Computed values

formula & symmetry & case & method & remark & result \\
\hline
Zr₃C₂ & #167 & - & DFT-LDA & - & density of states within about 0.4 eV of the Fermi level 0.621 states/eV per atom \\
2H-GeC(10-10) slab & - & H-passivated thin film, t = 14.1 Å & GGA-PBE & - & ionization energy 4.35 eV \\
beta-GaAlO₃(1 0 0) slab & #12 & film thickness 5.9 Å & GGA-PBE & - & ionization energy 6.83 eV \\
Sn4S6TeSe & Pm & - & PBE+D3(BJ) & - & mean distance from Se to its 3 nearest neighbours 2.713 Å; mean distance from Te to its 3 nearest neighbours 2.918 Å \\
scheelite-type SrMoO4 & I41/a & (001) surface, 9.1 Å film & HSE06@PBE & - & calculated band gap 5.51 eV \\
YScTa2O8 & P2 & - & GGA-PBE & - & hole mass (harmonic mean over directions) 2.642 m_e \\
BP & - & V_B⁰ in a sheet, 32 atoms/cell & GGA-PBE & doubtful & net spin moment of the cell 1 μB \\
C40 VSi₂(0001) slab & #180 & film thickness 4.2 Å & r²SCAN & - & density of states within about 0.2 eV of the Fermi level 0.724 states/eV per atom \\
CoPd₅I₂ & #139 & sheet, 2-layer stack & rVV10 & - & mean distance to the nearest neighbour 2.753 Å; height between the outermost atoms 17.81 Å; mean spacing of the layers 10.18 Å \\
Cd₄As₂S(11-20) slab & #156 & film thickness 6.7 Å & GGA-PBEsol & - & ionization energy 5.20 eV \\
tetragonal perovskite PbTiO₃ & - & - & HSE & - & calculated band gap 3.30 eV \\
PtAuSn₈ & - & (010) film, ~12 Å thick, indexed on the ordered crystal's axes, outermost Sn replaced by Ge & GGA-PBE & doubtful & density of states within about 0.2 eV of the Fermi level 0.345 states/eV per atom \\
LuOs₂Si₂(1 0 0) slab & #139 & film thickness 4.1 Å & r²SCAN & - & work function 4.65 eV \\
CdZnS₂(11-20) slab & #160 & film thickness 3.9 Å & DFT-LDA & - & calculated band gap 2.46 eV \\
NbCo₂ & #141 & - & GGA-PBEsol & - & density of states within about 0.4 eV of the Fermi level 1.580 states/eV per atom \\
HfO2 & - & sheet & HSE & - & electron affinity 2.58 eV \\
CsSrICl₂ & #99 & - & GGA-PBEsol & doubtful & hole mass (harmonic mean over directions) 1.931 m_e \\
MgCdZnO₃ & #156 & Li_Mg, 1/4 substitution & GGA-PBE & doubtful & net spin moment of the cell 0.376 μB; largest spin moment on one atom 0.072 μB \\
HfNi₂Si₂(1 0 0) slab & #139 & film thickness 7.4 Å & GGA-PBE & doubtful: it includes the strain energy of another functional's geometry & surface energy 2.23 J/m² \\
polar LiOsO₃(11-20) slab & - & film thickness 5.0 Å & GGA-PBEsol & - & density of states within about 0.2 eV of the Fermi level 0.551 states/eV per atom \\
MgCdF4 & Cmmm & (100) surface, 10.4 Å film & DFT-LDA & - & electron affinity 5.28 eV \\
CaPd₂Si₂ & #139 & - & r²SCAN & - & calculated band gap 0.00 eV \\
ZrSn3Se8 & P-3m1 & sheet, 2 layers & PBE+D3(BJ) & - & cleavage energy 0.41 J/m² \\
zinc-blende CuCl & - & S_Cl, 1/16 substitution & PET-MAD-S 1.6 (machine-learned potential) & - & substitution energy 0.17 eV \\
fcc In(0 0 1) slab & - & film thickness 7.2 Å & PW91 & doubtful & density of states within about 0.2 eV of the Fermi level 0.391 states/eV per atom \\
In₃PAs₂(1 1 0) slab & #20 & film thickness 17.1 Å & SevenNet-0 (machine-learned potential) & - & surface energy 0.59 J/m² \\
CSi3 & R3m & B substituting for Si (next to 1 C), 1 in 21 & DFT-LDA & doubtful: it includes the strain energy of another functional's geometry & substitution energy -1.01 eV \\
WMoSeSTe₂ & - & sheet & HSE06@PBE & doubtful & electron affinity 4.05 eV \\
NbSSe & #186 & - & GGA-PBE & doubtful: it includes the strain energy of another functional's geometry & formation energy -0.93 eV per atom \\
Na₅Li & #164 & - & GGA-PBEsol & - & volume 33.5 Å³ per atom \\
RuIr & Pmmn & (001) surface, 9.5 Å film & rev-vdW-DF2 & - & work function 5.13 eV \\
AuCuO & #67 & V_O⁰, supercell size: 24 atoms, reference: pure elements & TPSS & doubtful: it includes the strain energy of another functional's geometry & formation energy 0.95 eV \\